formula; space group; case; functional; remark; result
β-Si3N4; -; Pd-on-Si substitution (PdSi), charge -1, spin 3/2, about Cs symmetry, nucleus: N with 3 Si at 1.75 Å, 2.94 Å from the atom with the most spin; DFT-HSE06; the ground state is unsure; "¹⁴N isotropic hyperfine coupling constant 2.06 MHz; nitrogen-14 anisotropic hyperfine parameter (A∥ − a)/2 0.78 MHz; ¹⁴N nuclear quadrupole coupling constant -2.15 MHz; quadrupole asymmetry parameter 0.05; Voronoi spin population of the atom 0.039 electrons; spin-up minus spin-down s occupation in the atom's PAW sphere 0.002 electrons"
clean AlN(10-10) surface; -; ordered monolayer of the thiol C2H6S (R-SH → RS* + H*, R = ethyl, H* on a surface anion), coverage 3.24 molecules nm⁻², 1 per surface cell; rev-vdW-DF2; not checked against measurements; "ΔE_rxn per molecule (vs uncoated surface + gas, negative if favourable) -3.14 eV; energy change per unit area on reaction of the gas with the uncoated surface (negative if energy is released) -10.2 eV/nm²"
amorphous In-Ga-Zn-O (In:Ga:Zn = 1:4:1); -; "Ga atom (bonded to 4 O; 3.36 Å from the defect) at an O vacancy (charge +2; the missing O was bonded to 3 Ga; nearest metals Ga at 1.7 Å, Ga at 2.3 Å, Ga at 2.3 Å, Ga at 3.4 Å and Ga at 3.6 Å)"; HSE06 on r2SCAN geometries; "such values missed their lab check; a learned potential made the glass"; nuclear quadrupole coupling constant C_Q of ⁷¹Ga -14.5 MHz
excess Rh atom in non-crystalline TiO2; -; charge +3, Fermi level at the gap centre, ⟨lowest-energy site⟩ averaged over the simulation cells; HSE06 on r2SCAN geometries; "not checked against measurements; a learned potential made the glass"; solution energy relative to a free Rh atom -5.53 eV
2×1 reconstructed (001) surface of 3C-SiC covered with H; -; "reaction SiH4(g) + H* → SiH3* + H2(g) (exchange with a surface group; the molecule's Si atom gives one of its own H atoms to the leaving group, and takes the surface's) at a surface Si atom, slab model with a 1.52 nm² lateral cell"; ωB97M-V//r2SCAN+rVV10; not checked against measurements; "energy of adsorption before reaction, with negative values for bound states -0.23 eV; ΔE_rxn from the separated reactants to the separated products 0.15 eV; energy of the adsorbed products relative to the separated reactants, before desorption 0.14 eV; desorption energy of the volatile product 0.02 eV"
gaseous WCl4(OH); -; name: tetrachloro(hydroxo)tungsten; CCSD(T)//ωB97X-D3(BJ); not checked against measurements; "vertical ionization potential 8.61 eV; adiabatic ionization potential 8.36 eV; VEA 2.89 eV; adiabatic electron affinity 3.21 eV; negative-ion vertical detachment energy 3.45 eV"
hexagonal NbN; P-6m2, #187; Rh impurity, rich limits from the elemental reference phases or the onset of spontaneous vacancy formation, neglecting secondary compound phases; optB86b-vdW on r2SCAN geometries; "the same calculation in r2SCAN missed its lab check; this route is in doubt"; "equilibrium activation energy for diffusion by the N vacancy mechanism, relative to its most stable site (Nb-rich limit) 6.72 eV; Q (V_N mechanism, equilibrium, N-rich, from the most stable site) 14.73 eV"
wurtzite Al0.75Sc0.25N with 4.17% of the anions replaced by P; -; stress-free, Al36Sc12P2N46 SQS supercell, one configuration; HSE06 on r2SCAN+rVV10 geometries; this method missed its lab check; theoretical energy gap (counting any defect levels) 3.88 eV
amino-functionalized (001) facet of monoclinic-phase HfO2, carrying 3.8 NH2 bridges and 3.8 OH bridges per nm²; -; "C atom (bonded to H and 2 C; one of 3 alike) of intact adsorbed pyridine, surface coverage 0.95 nm⁻²"; HSE06 ΔSCF on r2SCAN+rVV10 geometries; "not checked against measurements; the surface is metastable, as it has a lower form; less sure, as electrons probably drifted into a level that the hole pulls down"; C 1s XPS binding-energy shift relative to C bonded to H and 2 C in pyridine vapour, averaged over 3 such atoms -0.46 eV
aq. Br2 oxidation of In(OH)2(H2O)-SbH2 (In-Sb bond, InSb cluster model); -; 1 M etchant, +3 explicit H2O, multi-step oxidation; PBE0-D3(BJ)/SMD//B3LYP-D4; "this method missed its lab check; the metal has fewer neighbors than in many solids, so may react far more easily than its film; the metal may hold too few waters; ωB97M-V's barriers on metals are below measured ones"; "activation free energy at 25 °C (largest rise from the reactants or any earlier minimum) 22.2 kJ mol⁻¹; log₁₀(k_TST/s⁻¹) per bond (25 °C, [etchant] = 1 M) 8.9"
tetragonal Ta4N5; I4/m, #87; Zr impurity, rich limits from the elemental reference phases or the onset of spontaneous vacancy formation, neglecting secondary compound phases; optB86b-vdW on r2SCAN geometries; not checked against measurements; "equilibrium interstitial diffusion activation energy Q in the Ta-rich limit, measured from its lowest-energy site 5.81 eV; equilibrium interstitial diffusion activation energy Q in the N-rich limit, measured from its lowest-energy site 8.37 eV"
the gas-phase abstraction Cu(Me-amd) + O → Cu(CH3NC(CH3)NCH2) + OH; -; Me-amd: N,N'-dimethylacetamidinate; PBE0-D3(BJ)//ωB97X-D3(BJ); "the same calculation in ωB97M-V missed its lab check on activation energies; the saddle lies below the separated products"; enthalpy barrier at 298 K with respect to the free reactants on the triplet potential energy surface -185.9 kJ mol⁻¹
a-InZnO (In:Zn = 1:3); -; "O atom (bonded to 4 Zn; 3.94 Å from the defect) at an O vacancy holding one H (charge +1; as H on metal; the missing O was bonded to 4 Zn; nearest metals Zn at 1.9 Å, Zn at 2.0 Å, Zn at 2.0 Å, Zn at 3.0 Å and Zn at 3.5 Å)"; DFT-r2SCAN; "such values missed their lab check; a learned potential made the glass"; "¹⁷O C_Q -1.93 MHz; η (EFG) 0.53"
CuAu-I ordered In0.5Ga0.5As; -; Be-on-Ga substitution neighboring a H interstitial (Be_Ga–H_i), In and Ga in alternate (001) planes (the real alloy is mostly random), charge 0, Cs symmetry, local vibrational mode: the 4th highest of 6, a bend or wag of H across its bonds to As and Be; DFT-r2SCAN; the cell may be too small; "harmonic frequency shift on replacing the defect's hydrogen with deuterium -133.9 cm⁻¹; harmonic isotopic frequency ratio ω_H/ωD (D substituted for the H atom of the defect) 1.371"
B diffusion along the Σ13 (431)[-111] symmetric tilt grain boundary in bcc Mo; -; -; DFT-PBEsol; the same calculation in r2SCAN missed its lab check; "energy barrier for interstitial boron migration parallel to [-111] 0.85 eV; energy barrier for interstitial boron migration parallel to [2-57] 2.61 eV"
bare β-Mo2N(001); -; recoil ejection of N from the surface, single recoil event of 8.748 eV, outermost N knocked outward at 0° to the surface normal, 5 N-Mo bonds to the substrate, 1.44 nm² supercell at 0 K; r2SCAN molecular dynamics; -; "local moment μ_N (within atomic spheres, t = 5 fs) 0.00 Bohr magnetons; local moment μ_N (within atomic spheres, t = 10.57 fs) 0.00 Bohr magnetons; local moment μ_N (within atomic spheres, t = 16.21 fs) 0.00 Bohr magnetons; local moment μ_N (within atomic spheres, t = 25.56 fs) 1.34 Bohr magnetons; local moment μ_N (within atomic spheres, t = 39.62 fs) 1.67 Bohr magnetons; local moment μ_N (within atomic spheres, t = 56.46 fs) 1.81 Bohr magnetons"
a-InZnO (In:Zn = 1:2); -; "O atom (bonded to 1 In and 4 Zn; to 1 In and 3 Zn without the defect; 3.03 Å from the defect) at an O vacancy holding one H (charge -1; as H on metal; the missing O was bonded to 4 Zn; nearest metals Zn at 1.7 Å, Zn at 1.8 Å, Zn at 2.3 Å, Zn at 3.2 Å and Zn at 3.4 Å)"; DFT-r2SCAN; "not checked against measurements; a learned potential made the glass; it may ionize in a larger cell; metals trap two of the electrons, and in HSE06 such forms are almost never as stable as charge +1; includes a lasting rearrangement of the glass; without the cell's charged background, about 0.2 eV higher per unit of positive charge; with the core hole its sign may differ"; "ΔEB(O 1s, initial state) with respect to the pristine-film O average -0.27 eV; initial-state oxygen 1s core-electron binding energy minus that of the same atom without the defect 0.22 eV"
conversion of Rh(acac)(CO)2* to co-adsorbed Rh(CO)2* and acac* on Rh(111) covered beforehand with 7.6 CO per nm²; -; 1.57 nm² cell, acac: acetylacetonate; harmonic transition-state theory on RPBE//rev-vdW-DF2; "the barrier may be far too high, as the path may not begin at the reactant's lowest pose; the barrier may be far too high, as the top wasn't joined to the reactant; no saddle, as the path falls straight to the products; may be too fast, as any rise to the separated fragments isn't counted; the reactant is unbound in this method, so this means little"; "log10 of the forward rate constant in s⁻¹ at 200 °C -16.5; log10 of the forward rate constant in s⁻¹ at 300 °C -11.6; log10 of the forward rate constant in s⁻¹ at 400 °C -8.2"
amorphous In-Ga-Zn oxide (In:Ga:Zn = 1:1:2); -; Zn atom (bonded to 4 O at 1.89 to 2.09 Å), defect-free, quenched sample 7; r2SCAN with semicore states; "such values missed their lab check; a learned potential made the glass"; ⁶⁷Zn quadrupole coupling constant (C_Q) 30.7 MHz
bare bixbyite Y2O3(111); -; recoil ejection of O from the surface, PKA: outermost O with 3 O–Y bonds to the surface, direction: outward normal, cell: 1.94 nm², temperature: 0 K; PBEsol on r2SCAN geometries; not checked against measurements; energy to remove a neutral O atom to infinity without relaxation 9.88 eV
orthorhombic antipolar HfO2 (space group No. 61, Pbca) containing yttrium on 6.25% of its cation sites and charge-balancing oxygen vacancies on 1.56% of its O sites; -; polar-phase (111) in-plane lattice, ε∥ = -1%, this phase in its lowest-energy epitaxial orientation, single quasirandom Hf30Y2O63 supercell; DFT-r2SCAN; not checked against measurements; "shortest pseudocubic lattice parameter 5.030 Å; bpc (apc ≤ bpc ≤ cpc) 5.068 Å; max(apc, bpc, cpc) 5.219 Å"
reaction SiH2Cl2* → SiHCl2* + H* on Si-terminated tetragonal WSi2(112) precovered with 4.8 CH3 per nm²; -; slab area 1.24 × 10⁻¹⁴ cm² per cell; r2SCAN+rVV10//rev-vdW-DF2; "the same calculation in rev-vdW-DF2 missed its lab check on clean surfaces' barriers; the surface itself rearranges; the saddle is mainly another motion than the bond's breaking"; "ETS − EIS, with the adsorbed reactant as initial state 1.04 eV; apparent activation energy relative to the gas-phase reactant 0.75 eV; change in transition-state energy from the clean surface, with both energies relative to the gas 0.84 eV"
α-cristobalite SiO2(101) with 4.9 single silanols per nm²; -; "reaction O-TaCl4* + AlEt3 → O-TaEtCl3* + AlEt2Cl (ligand swap with a co-reactant; following O-H* + TaCl5 → O-TaCl4* + HCl; the grafted Ta is bonded to one O and one OH of the surface), 1.63 nm² cell"; rev-vdW-DF2//r2SCAN+rVV10; "not checked against measurements; a lower path may exist"; "ΔE‡ (from the adsorbed state) 0.38 eV; saddle-point energy relative to the separated reactants -0.77 eV; Ea,rev (from adsorbed products) 0.75 eV; overall kinetic barrier for reaction and desorption (largest cumulative climb between any state and a later one) 1.24 eV"
amorphous In-Zn oxide (In:Zn = 1:1); -; "Zn atom (bonded to 4 O; to 5 O without the defect; 2.58 Å from the defect) at an O vacancy holding two H (charge +2; as one H on metal and a hydroxyl; the missing O was bonded to 2 In and 2 Zn; nearest metals Zn at 1.9 Å, In at 2.1 Å, Zn at 2.6 Å, In at 3.0 Å and In at 3.6 Å)"; HSE06 on r2SCAN geometries; "such values missed their lab check; a learned potential made the glass"; ⁶⁷Zn quadrupole coupling constant (C_Q) 18.7 MHz
thermal ALD of Ir on Ir(211) from Ir(EtCp)(chd), then H2; -; doses: 10 Pa for 2 s then 100 Pa for 10 s, with 5 s purges, chd: 1,3-cyclohexadiene; a mean-field microkinetic model on optB88-vdW//rev-vdW-DF2 (worse than guessing on published processes); "this model missed its lab check; every site acts as a step edge in the model; the precursor already loosens a ligand as it lands; the model has no sink for the precursor's carbon, so any that stays limits growth; no sign that the precursor is stable; near this end, growth that counts as self-limited may still rise with the dose"; T_max of the ALD window (temperature scan from 50 to 400 °C) 375 °C
Ag adatom on Mg(0001); -; -; r2SCAN+rVV10; -; "dTS(ad–Mg), shortest, lowest-barrier hop 2.60 Å; hTS of the easiest hop (zero at the clean surface's outermost atom) 1.70 Å; absolute Hirshfeld spin moment of the adatom at the saddle point of the easiest hop 0.00 Bohr magnetons"
amorphous In-Ga-Zn-O (In:Ga:Zn = 3:2:1); -; "Ga atom (bonded to 5 O; 4.00 Å from the defect) at an O vacancy (charge 0; the missing O was bonded to 1 In, 1 Ga and 1 Zn; nearest metals Zn at 2.1 Å, In at 2.3 Å, Ga at 2.5 Å, Ga at 2.6 Å and Zn at 3.2 Å)"; LAK on r2SCAN geometries; "such values missed their lab check; a learned potential made the glass; the sign means little, as η is near 1"; nuclear quadrupole coupling constant C_Q of ⁷¹Ga -15.3 MHz
polar orthorhombic (Pca21) Hf0.5Zr0.5O2 with Ca on 6.25% of the cation sites and compensating vacancies on 3.12% of the O sites; -; (001) film at 0% biaxial strain, one quasi-random Hf15Zr15Ca2O62 cell, uniform polarization reversal with the polar and spacer layers swapping roles; DFT-r2SCAN; "the same calculation in r2SCAN+rVV10 missed its lab check; real films switch at far lower fields"; "forward-switching intrinsic Ec, from the steepest gradient of the energy–polarization path 8.3 MV/cm; intrinsic coercive field for backward switching, from the steepest slope of the energy path 4.3 MV/cm"
excess Sn atom in non-crystalline Ta2O5; -; charge +4, Fermi level at the gap centre, ⟨lowest-energy site⟩ averaged over the simulation cells; r2SCAN+rVV10 on r2SCAN geometries; "not checked against measurements; a learned potential made the glass"; "insertion energy relative to bulk Sn -0.95 eV; solution energy relative to a free Sn atom -4.34 eV"
one V atom on free-standing monolayer h-BN with a 21.8° tilt boundary of pentagons and heptagons, with N-N bonds; -; -; RPBE on r2SCAN+rVV10 geometries; the same calculation in r2SCAN+rVV10 missed its lab check; "−ΔE_ads at the most stable site, relative to the free atom 2.75 eV; transition-state energy relative to the isolated atom, for passage through the sheet 0.48 eV; relative energy of the deepest site (zero: adatom on pristine sheet) -2.47 eV; relative energy of the pass-through transition state (zero: adatom on pristine sheet) 0.76 eV"
transition state of the gas-phase abstraction Rh(EtCp)(chd) + H → Rh(cyclo[CH2CHCHCHCHCH])(EtCp) + H2; -; "doublet path; chd: 1,3-cyclohexadiene"; ωB97X-D3(BJ); -; "absolute frequency of the imaginary mode 1227 cm⁻¹; Hirshfeld partial charge summed over the first reactant's atoms 0.05 e; α minus β electron population on the first reactant's atoms 0.48"
monoclinic ZrO2; -; Ge-on-Zr substitution neighboring a Ge-on-Zr substitution (GeZr–GeZr), charge -1, spin 1/2, about C1 symmetry, nucleus: Ge with 3 O at 1.83 to 1.87 Å, part of the defect and with the most spin; r2SCAN on HSE06 geometries; "this charge is never the stable one; the isotropic part lacks core polarization"; "a_iso(⁷³Ge) -987 MHz; b(⁷³Ge) (hyperfine tensor with A∥ = a + 2b) -15.1 MHz"